Compound; Symmetry; Functional; Electron mass (in the ab plane) [m_e]; Electron mass (along c) [m_e]
Cs4Rb2SbAs; P-6m2; r2SCAN+rVV10; 0.22; 0.20